At the r2SCAN+rVV10 level, Hf0.5Zr0.5O2:Si (Pca2₁, Si on 6.25% of cation sites) ((111) film, -1% biaxial strain, one Hf15Zr15Si2O64 SQS) shows an effective coordination number around Si of 5.3, an average bond length lav of Si of 1.794 Å, an effective coordination number around Hf of 6.3, an average bond length lav of Hf of 2.107 Å, an effective coordination number around Zr of 6.5 and an average bond length lav of Zr of 2.129 Å.
According to r2SCAN+rVV10, t-phase ZrO2 (space group P42/nmc) with 6.25 cation% Si (zero external stress, random alloy modelled by one Zr30Si2O64 SQS) has an effective coordination number around Si of 4.0, an average bond length lav of Si of 1.676 Å, an effective coordination number around Zr of 6.5, an average bond length lav of Zr of 2.140 Å, an effective coordination number around O of 3.0 and an average bond length lav of O of 2.079 Å.
According to r2SCAN+rVV10, tetragonal (P42/nmc) HfO2 with Si on 6.25% of the cation sites (clamped to the polar phase's (111) plane at +3% biaxial strain, in its own lowest orientation, one quasi-random Hf30Si2O64 cell) (remark: the tetragonal cell is distorted, and is tetragonal only on average) has an effective coordination number around Si of 4.0, an average bond length lav of Si of 1.664 Å, an effective coordination number around Hf of 6.4, an average bond length lav of Hf of 2.125 Å, an effective coordination number around O of 3.0 and an average bond length lav of O of 2.067 Å.
At the r2SCAN+rVV10 level, a (001) superlattice of rutile TiO2 and SiO2 (2 and 2 cation planes in turn, stress-free, space group P-421m) (remark: not checked against measurements) shows an effective number of nearest neighbors around Si of 5.9, a maximum displacement d_max of Si from its ideal site of 0.05 Å and a maximum displacement d_max of O from its ideal site of 0.14 Å.
According to r2SCAN+rVV10, monoclinic Hf0.5Zr0.5O2, space group P21/c, with Si substituted on 6.25% of the cation sublattice (zero external stress, random alloy modelled by one Hf15Zr15Si2O64 SQS) has an effective coordination number around Si of 4.4, an average bond length lav of Si of 1.720 Å, an effective coordination number around Hf of 6.5, an average bond length lav of Hf of 2.116 Å, an effective coordination number around Zr of 6.5 and an average bond length lav of Zr of 2.128 Å.
According to r2SCAN+rVV10, monoclinic ZrO2, space group P21/c, with Si substituted on 6.25% of the cation sublattice (polar-phase (001) in-plane lattice, ε∥ = +3%, this phase in its lowest-energy epitaxial orientation, single quasirandom Zr30Si2O64 supercell) has an effective coordination number around Si of 4.0, an average bond length lav of Si of 1.669 Å, an effective coordination number around Zr of 6.4, an average bond length lav of Zr of 2.140 Å, an effective coordination number around O of 3.0 and an average bond length lav of O of 2.085 Å.
According to r2SCAN+rVV10, anatase TiO2 with 1 Ti replaced by Si in a supercell of 16 formula units (space group P-4m2, zero stress) (remark: not checked against measurements) has an effective number of nearest neighbors around Si of 6, a maximum displacement d_max of Si from its ideal site of 0.00 Å and a maximum displacement d_max of O from its ideal site of 0.20 Å.
At the r2SCAN+rVV10 level, P21/c-phase Hf0.5Zr0.5O2 doped with silicon (6.25% of cations) and containing uncompensated oxygen vacancies (1.56% of oxygen sites) (zero external stress, random alloy modelled by one Hf15Zr15Si2O63 SQS) shows an effective coordination number around Si of 3.9, an average bond length lav of Si of 1.752 Å, an effective coordination number around Hf of 6.5, an average bond length lav of Hf of 2.117 Å, an effective coordination number around Zr of 6.4 and an average bond length lav of Zr of 2.126 Å.
At the r2SCAN+rVV10 level, anatase TiO2 with 1 Ti replaced by Si in a supercell of 8 formula units (P-42m phase, (001) film, biaxial strain of 0%) (remark: not checked against measurements) shows an effective number of nearest neighbors around Si of 6, a maximum displacement d_max of Si from its ideal site of 0.00 Å and a maximum displacement d_max of O from its ideal site of 0.19 Å.
At the r2SCAN+rVV10 level, Si-doped polar orthorhombic (Pca2_1) Hf0.5Zr0.5O2 with Si on 6.25% of the cation sites and uncompensated vacancies on 3.12% of the O sites (zero external stress, random alloy modelled by one Hf15Zr15Si2O62 SQS) (remark: the polar phase is strongly distorted) shows an effective coordination number around Si of 3.9, an average bond length lav of Si of 1.759 Å, an effective coordination number around Hf of 6.3, an average bond length lav of Hf of 2.113 Å, an effective coordination number around Zr of 6.4 and an average bond length lav of Zr of 2.137 Å.
At the r2SCAN+rVV10 level, anatase TiO2 with 2 Si for Ti in 8 formula units (one quasi-random cell, stress-free, space group C2/m) (remark: not checked against measurements) shows an effective number of nearest neighbors around Si of 6, a maximum displacement d_max of Si from its ideal site of 0.09 Å and a maximum displacement d_max of O from its ideal site of 0.23 Å.
According to r2SCAN+rVV10, Si/Ti co-substituted HfO2 (monoclinic, P21/c) with cation fractions of 3.12% and 3.12%, respectively (zero external stress, random alloy modelled by one Hf30SiTiO64 SQS) has an effective coordination number around Si of 4.9, an average bond length lav of Si of 1.789 Å, an effective coordination number around Hf of 6.6, an average bond length lav of Hf of 2.119 Å, an effective coordination number around Ti of 5.4 and an average bond length lav of Ti of 1.987 Å.
At the r2SCAN+rVV10 level, Pbca-phase ZrO2:Si (Si on 6.25% of cation sites) containing uncompensated vacancies on 3.12% of O sites (zero external stress, random alloy modelled by one Zr30Si2O62 SQS) shows an effective coordination number around Si of 3.3, an average bond length lav of Si of 1.760 Å, an effective coordination number around Zr of 6.6, an average bond length lav of Zr of 2.143 Å, an effective coordination number around O of 3.2 and an average bond length lav of O of 2.107 Å.
At the r2SCAN+rVV10 level, HfO2:Si (Pca2₁, Si on 9.38% of cation sites) (zero external stress, random alloy modelled by one Hf29Si3O64 SQS) (remark: the polar phase is strongly distorted) shows an effective coordination number around Si of 5.4, an average bond length lav of Si of 1.794 Å, an effective coordination number around Hf of 6.2, an average bond length lav of Hf of 2.108 Å, an effective coordination number around O of 2.9 and an average bond length lav of O of 2.055 Å.
According to r2SCAN+rVV10, Si:HfO2, tetragonal P42/nmc, 3.12% cation-site substitution with 1.56% O-site vacancies that are not charge-compensated (zero external stress, random alloy modelled by one Hf31SiO63 SQS) has an effective coordination number around Si of 4.0, an average bond length lav of Si of 1.671 Å, an effective coordination number around Hf of 6.4, an average bond length lav of Hf of 2.129 Å, an effective coordination number around O of 3.1 and an average bond length lav of O of 2.099 Å.
At the r2SCAN+rVV10 level, tetragonal (P42/nmc) HfO2 with Si on 12.5% of the cation sites, with the dopants filling adjacent cation planes in turn, normal to the polar phase's c axis (stress-free, Hf28Si4O64 cell) (remark: the tetragonal cell is distorted, and is tetragonal only on average) shows an effective coordination number around Si of 4.0, an average bond length lav of Si of 1.663 Å, an effective coordination number around Hf of 6.5, an average bond length lav of Hf of 2.125 Å, an effective coordination number around O of 2.7 and an average bond length lav of O of 2.004 Å.
According to r2SCAN+rVV10, Pca21-phase Hf0.5Zr0.5O2 doped with 6.25% La and 3.12% Si (cation-site basis) and containing 1.56% compensating O vacancies (O-site basis) (zero external stress, random alloy modelled by one Zr15Hf14La2SiO63 SQS) has an effective coordination number around Si of 4.0, an average bond length lav of Si of 1.660 Å, an effective coordination number around O of 3.1 and an average bond length lav of O of 2.109 Å.
At the r2SCAN+rVV10 level, Si/Sn co-substituted HfO2 (monoclinic, P21/c) with cation fractions of 3.12% and 3.12%, respectively (zero external stress, random alloy modelled by one Hf30SiSnO64 SQS) shows an effective coordination number around Si of 4.9, an average bond length lav of Si of 1.791 Å, an effective coordination number around Hf of 6.6, an average bond length lav of Hf of 2.119 Å, an effective coordination number around Sn of 6.2 and an average bond length lav of Sn of 2.091 Å.
At the r2SCAN+rVV10 level, monoclinic HfO2, space group P21/c, with Si substituted on 3.12% of the cation sublattice (zero external stress, random alloy modelled by one Hf31SiO64 SQS) shows an effective coordination number around Si of 4.9, an average bond length lav of Si of 1.793 Å, an effective coordination number around Hf of 6.6, an average bond length lav of Hf of 2.120 Å, an effective coordination number around O of 3.3 and an average bond length lav of O of 2.104 Å.
According to r2SCAN+rVV10, Hf0.5Zr0.5O2:Si (Pca2₁, Si on 3.12% of cation sites) (zero external stress, random alloy modelled by one Zr16Hf15SiO64 SQS) has an effective coordination number around Si of 4.6, an average bond length lav of Si of 1.757 Å, an effective coordination number around Hf of 6.7, an average bond length lav of Hf of 2.129 Å, an effective coordination number around Zr of 6.7 and an average bond length lav of Zr of 2.144 Å.
At the r2SCAN+rVV10 level, P21/c-phase Hf0.5Zr0.5O2 doped with silicon (3.12% of cations) and containing uncompensated oxygen vacancies (1.56% of oxygen sites) (zero external stress, random alloy modelled by one Zr16Hf15SiO63 SQS) shows an effective coordination number around Si of 4.9, an average bond length lav of Si of 1.778 Å, an effective coordination number around Hf of 6.7, an average bond length lav of Hf of 2.124 Å, an effective coordination number around Zr of 6.4 and an average bond length lav of Zr of 2.135 Å.
At the r2SCAN+rVV10 level, tetragonal (P42/nmc) HfO2 with Si on 12.5% of the cation sites (stress-free, one quasi-random Hf28Si4O64 cell) (remark: the tetragonal cell is distorted, and is tetragonal only on average) shows an effective coordination number around Si of 4.2, an average bond length lav of Si of 1.685 Å, an effective coordination number around Hf of 6.3, an average bond length lav of Hf of 2.112 Å, an effective coordination number around O of 2.7 and an average bond length lav of O of 2.008 Å.
At the r2SCAN+rVV10 level, non-polar orthorhombic (Pbcn) HfO2 with Si on 6.25% of the cation sites and uncompensated vacancies on 1.56% of the O sites (stress-free, one quasi-random Hf30Si2O63 cell) shows an effective coordination number around Si of 5.4, an average bond length lav of Si of 1.785 Å, an effective coordination number around Hf of 5.7, an average bond length lav of Hf of 2.081 Å, an effective coordination number around O of 2.8 and an average bond length lav of O of 2.046 Å.
At the r2SCAN+rVV10 level, antipolar orthorhombic (Pbca) Hf0.5Zr0.5O2 with Si on 12.5% of the cation sites (stress-free, one quasi-random Hf14Zr14Si4O64 cell) shows an effective coordination number around Si of 4.4, an average bond length lav of Si of 1.708 Å, an effective coordination number around Hf of 6.6, an average bond length lav of Hf of 2.127 Å, an effective coordination number around Zr of 6.5 and an average bond length lav of Zr of 2.134 Å.
At the r2SCAN+rVV10 level, cubic rocksalt (B1) Al0.67Sc0.33N with calcium and silicon substituting 4.17% and 4.17% of the cations, respectively (zero external stress, random alloy modelled by one Al28Sc16Si2Ca2N48 SQS) shows an effective coordination number around Si of 5.4, an average bond length lav of Si of 1.948 Å, an effective coordination number around N of 5.6 and an average bond length lav of N of 2.095 Å.
According to r2SCAN+rVV10, Si:ZrO2, tetragonal P42/nmc, 3.12% cation-site substitution with 3.12% O-site vacancies that are not charge-compensated (zero external stress, random alloy modelled by one Zr31SiO62 SQS) has an effective coordination number around Si of 4.0, an average bond length lav of Si of 1.673 Å, an effective coordination number around Zr of 6.5, an average bond length lav of Zr of 2.153 Å, an effective coordination number around O of 3.2 and an average bond length lav of O of 2.120 Å.
At the r2SCAN+rVV10 level, Pbca-phase HfO2:Si (Si on 3.12% of cation sites) containing uncompensated vacancies on 3.12% of O sites (zero external stress, random alloy modelled by one Hf31SiO62 SQS) shows an effective coordination number around Si of 2.0, an average bond length lav of Si of 1.776 Å, an effective coordination number around Hf of 6.7, an average bond length lav of Hf of 2.130 Å, an effective coordination number around O of 3.4 and an average bond length lav of O of 2.120 Å.